compound, case, theory, remark, result
amorphous ternary oxide containing gallium and zinc in a mole ratio of 1 to 1, "O atom (bonded to 2 Ga and 1 Zn at 1.82 to 1.99 Å), defect-free, quenched sample 8", HSE06 on r²SCAN geometries, "such values missed their lab check; a learned potential made the glass; the sign means little, as η is near 1", oxygen-17 quadrupolar coupling C_Q 3.80 MHz
glassy InGaZnO4, "O atom (bonded to 1 In, 1 Ga and 1 Zn; 3.22 Å from the defect) at an O vacancy (charge +2; the missing O was bonded to 2 In and 2 Ga; nearest metals In at 2.2 Å, Ga at 2.3 Å, Ga at 2.4 Å, In at 2.7 Å and Ga at 3.3 Å)", HSE06 on r²SCAN geometries, "such values missed their lab check; a learned potential made the glass; the sign means little, as η is near 1", oxygen-17 quadrupolar coupling C_Q 4.31 MHz
amorphous In-Ga-Zn oxide (In:Ga:Zn = 2:1:2), "O atom (bonded to 2 In and 1 Ga; 3.22 Å from the defect) at an O vacancy holding two H (charge 0; as two H on metals; the missing O was bonded to 2 In and 1 Zn; nearest metals Zn at 2.0 Å, In at 2.1 Å, Zn at 2.9 Å, In at 3.1 Å and Zn at 3.4 Å)", r2SCAN, such values missed their lab check; a learned potential made the glass; includes a lasting rearrangement of the glass, oxygen-17 quadrupolar coupling C_Q 5.96 MHz; electric field gradient asymmetry parameter 0.49
"In-Ga-Zn oxide (amorphous, 3:1:1 metal atomic ratio)", "O atom (bonded to 3 In; 3.35 Å from the defect) at interstitial H (charge +1; as a hydroxyl; nearest metals In at 2.5 Å, Ga at 2.6 Å, Zn at 2.6 Å, In at 2.6 Å and In at 2.7 Å)", HSE06 on r²SCAN geometries, such values missed their lab check; a learned potential made the glass, oxygen-17 quadrupolar coupling C_Q 4.67 MHz
"In-Ga-Zn oxide (amorphous, 2:1:3 metal atomic ratio)", "O atom (bonded to 1 In and 2 Zn; to 1 In, 1 Ga and 2 Zn without the defect; 3.53 Å from the defect) at an O vacancy holding one H (charge -1; as H on metal; the missing O was bonded to 2 In and 1 Ga; nearest metals In at 1.9 Å, Ga at 1.9 Å, In at 2.4 Å, Zn at 2.6 Å and Zn at 3.3 Å)", r2SCAN, "such values missed their lab check; a learned potential made the glass; it may ionize in a larger cell; metals trap two of the electrons, and in HSE06 such forms are almost never as stable as charge +1", oxygen-17 quadrupolar coupling C_Q -4.49 MHz; electric field gradient asymmetry parameter 0.70
amorphous In-Ga-Zn oxide (In:Ga:Zn = 2:3:1), "O atom (bonded to 2 In and 1 Zn; 2.64 Å from the defect) at interstitial H (charge -1; as H on metal; nearest metals In at 1.8 Å, In at 2.1 Å, Ga at 2.7 Å, Ga at 2.8 Å and In at 3.2 Å)", LAK on r²SCAN geometries, such values missed their lab check; a learned potential made the glass; the structure isn't a minimum in HSE06; usually not the lowest form at this charge; includes a lasting rearrangement of the glass, oxygen-17 quadrupolar coupling C_Q 4.25 MHz
amorphous ternary oxide containing indium and gallium in a mole ratio of 1 to 1, "O atom (bonded to 3 Ga at 1.89 to 2.01 Å), defect-free, quenched sample 5", HSE06 on r²SCAN geometries, such values missed their lab check; a learned potential made the glass, oxygen-17 quadrupolar coupling C_Q 4.70 MHz
amorphous In-Ga-Zn oxide (In:Ga:Zn = 5:1:6), "O atom (bonded to 1 Ga and 2 Zn at 1.82 to 1.98 Å), defect-free, quenched sample 6", r2SCAN, such values missed their lab check; a learned potential made the glass, oxygen-17 quadrupolar coupling C_Q 3.99 MHz; electric field gradient asymmetry parameter 0.70
amorphous ternary oxide containing indium and gallium in a mole ratio of 2 to 1, "O atom (bonded to 3 In at 2.00 to 2.04 Å), defect-free, quenched sample 8", r2SCAN, such values missed their lab check; a learned potential made the glass, oxygen-17 quadrupolar coupling C_Q 5.11 MHz; electric field gradient asymmetry parameter 0.18
"In-Ga-Zn oxide (amorphous, 10:1:1 metal atomic ratio)", "O atom (bonded to 3 In; 2.88 Å from the defect) at interstitial H (charge -1; as H on metal; nearest metals In at 1.9 Å, In at 2.1 Å, Ga at 2.3 Å, Ga at 2.6 Å and In at 2.8 Å)", r2SCAN, such values missed their lab check; a learned potential made the glass; usually not the lowest form at this charge, oxygen-17 quadrupolar coupling C_Q 4.86 MHz; electric field gradient asymmetry parameter 0.73
amorphous ternary oxide containing indium and gallium in a mole ratio of 1 to 5, "O atom (bonded to 2 In and 1 Ga; 2.87 Å from the defect) at interstitial H (charge -1; as H on metal; nearest metals Ga at 1.5 Å, Ga at 2.7 Å, Ga at 2.9 Å, In at 3.2 Å and Ga at 3.3 Å)", LAK on r²SCAN geometries, such values missed their lab check; a learned potential made the glass; usually not the lowest form at this charge; includes a lasting rearrangement of the glass, oxygen-17 quadrupolar coupling C_Q 4.36 MHz
amorphous ternary oxide containing indium and zinc in a mole ratio of 1 to 2, "O atom (bonded to 1 In and 3 Zn; 2.54 Å from the defect) at an O vacancy with one H 2.6 Å away (charge -1; as H on metal; the missing O was bonded to 2 In and 1 Zn; the metals nearest to the vacant site are Zn at 1.7 Å, In at 1.7 Å, In at 1.9 Å, In at 3.2 Å and Zn at 3.7 Å)", r2SCAN, "such values missed their lab check; a learned potential made the glass; metals trap two of the electrons, and in HSE06 such forms are almost never as stable as charge +1", oxygen-17 quadrupolar coupling C_Q 1.24 MHz; electric field gradient asymmetry parameter 0.11
amorphous Ga2O3, "O atom (bonded to 3 Ga; 3.60 Å from the defect) at an O vacancy (charge +2; the missing O was bonded to 3 Ga; nearest metals Ga at 2.1 Å, Ga at 2.1 Å, Ga at 2.2 Å, Ga at 3.1 Å and Ga at 3.1 Å)", LAK on r²SCAN geometries, such values missed their lab check; a learned potential made the glass, oxygen-17 quadrupolar coupling C_Q 3.67 MHz
amorphous ternary oxide containing indium and gallium in a mole ratio of 3 to 1, "O atom (bonded to 2 In and 1 Ga; to 2 In and 2 Ga without the defect; 1.54 Å from the defect) at interstitial H (charge -1; as a hydroxyl; nearest metals Ga at 2.3 Å, In at 2.4 Å, Ga at 2.6 Å, In at 2.6 Å and In at 3.4 Å)", r2SCAN, "such values missed their lab check; a learned potential made the glass; it may ionize in a larger cell; metals trap two of the electrons, and in HSE06 such forms are almost never as stable as charge +1; the sign means little, as η is near 1", oxygen-17 quadrupolar coupling C_Q 2.72 MHz; electric field gradient asymmetry parameter 0.97
"In-Ga-Zn oxide (amorphous, 4:1:1 metal atomic ratio)", "O atom (bonded to 2 In and 1 Ga; 3.01 Å from the defect) at an O vacancy holding one H (charge +1; as H on metal; the missing O was bonded to 3 In and 1 Zn; nearest metals In at 2.2 Å, In at 2.3 Å, Zn at 2.5 Å, In at 2.6 Å and Ga at 3.3 Å)", LAK on r²SCAN geometries, such values missed their lab check; a learned potential made the glass, oxygen-17 quadrupolar coupling C_Q 4.65 MHz
amorphous In-Ga-Zn oxide (In:Ga:Zn = 3:2:1), "O atom (bonded to 1 In, 1 Ga and 2 Zn; 2.70 Å from the defect) at an O vacancy (charge +2; the missing O was bonded to 1 In, 2 Ga and 1 Zn; nearest metals In at 2.3 Å, Ga at 2.3 Å, Ga at 2.4 Å, Zn at 2.9 Å and Ga at 3.0 Å)", r2SCAN, such values missed their lab check; a learned potential made the glass, oxygen-17 quadrupolar coupling C_Q 2.67 MHz; electric field gradient asymmetry parameter 0.54
amorphous In-Ga-Zn oxide (In:Ga:Zn = 1:3:6), "O atom (bonded to 1 In, 1 Ga and 1 Zn; 3.34 Å from the defect) at an O vacancy holding one H (charge -1; as H on metal; the missing O was bonded to 1 Ga and 3 Zn; nearest metals Ga at 1.8 Å, Zn at 2.0 Å, Zn at 2.0 Å, Zn at 2.6 Å and In at 3.3 Å)", LAK on r²SCAN geometries, "such values missed their lab check; a learned potential made the glass; it may ionize in a larger cell; metals trap two of the electrons, and in HSE06 such forms are almost never as stable as charge +1", oxygen-17 quadrupolar coupling C_Q 3.78 MHz
amorphous ternary oxide containing gallium and zinc in a mole ratio of 5 to 1, "O atom (bonded to 3 Ga and 1 Zn; 3.76 Å from the defect) at an O vacancy (charge +2; the missing O was bonded to 2 Ga and 1 Zn; nearest metals Ga at 1.8 Å, Zn at 2.4 Å, Ga at 2.5 Å, Ga at 3.2 Å and Ga at 3.5 Å)", HSE06 on r²SCAN geometries, "such values missed their lab check; a learned potential made the glass; the sign means little, as η is near 1", oxygen-17 quadrupolar coupling C_Q 2.07 MHz
amorphous ternary oxide containing indium and zinc in a mole ratio of 1 to 5, "O atom (bonded to 2 In and 2 Zn; 3.15 Å from the defect) at an O vacancy (charge 0; the missing O was bonded to 1 In and 3 Zn; nearest metals Zn at 1.7 Å, Zn at 1.7 Å, Zn at 1.7 Å, In at 2.5 Å and In at 3.4 Å)", r2SCAN, such values missed their lab check; a learned potential made the glass, oxygen-17 quadrupolar coupling C_Q -2.08 MHz; electric field gradient asymmetry parameter 0.41
glassy In2O3, "O atom (bonded to 3 In at 2.06 to 2.13 Å), defect-free, quenched sample 6", HSE06 on r²SCAN geometries, such values missed their lab check; a learned potential made the glass, oxygen-17 quadrupolar coupling C_Q 3.50 MHz
amorphous In-Zn oxide (In:Zn = 1:3), "O atom (bonded to 2 In and 2 Zn at 2.01 to 2.16 Å), defect-free, quenched sample 7", r2SCAN, such values missed their lab check; a learned potential made the glass, oxygen-17 quadrupolar coupling C_Q -3.52 MHz; electric field gradient asymmetry parameter 0.36
"In-Ga-Zn oxide (amorphous, 1:2:1 metal atomic ratio)", "O atom (bonded to 2 In and 1 Ga at 1.82 to 2.19 Å), defect-free, quenched sample 8", r2SCAN, such values missed their lab check; a learned potential made the glass, oxygen-17 quadrupolar coupling C_Q 5.27 MHz; electric field gradient asymmetry parameter 0.54
amorphous ternary oxide containing indium and zinc in a mole ratio of 5 to 1, "O atom (of a hydroxyl; neighbours Zn at 2.02 Å (which has 4 O), In at 2.18 Å (6 O), In at 2.37 Å (6 O); H at 0.992 Å; 0.99 Å from the defect) at interstitial H (charge +1; as a hydroxyl; nearest metals Zn at 2.4 Å, In at 2.6 Å, In at 2.7 Å, In at 3.0 Å and In at 3.1 Å)", HSE06 on r²SCAN geometries, such values missed their lab check; a learned potential made the glass, oxygen-17 quadrupolar coupling C_Q -4.73 MHz; electric field gradient asymmetry parameter 0.61
amorphous In-Ga-Zn oxide (In:Ga:Zn = 1:4:1), "O atom (bonded to 2 Ga and 1 Zn; 3.06 Å from the defect) at an O vacancy holding one H (charge -1; as H on metal; the missing O was bonded to 3 Ga; nearest metals Ga at 1.6 Å, Ga at 1.7 Å, Ga at 2.1 Å, Ga at 3.4 Å and Ga at 3.5 Å)", HSE06 on r²SCAN geometries, "such values missed their lab check; a learned potential made the glass; metals trap two of the electrons, and in HSE06 such forms are almost never as stable as charge +1", oxygen-17 quadrupolar coupling C_Q 6.47 MHz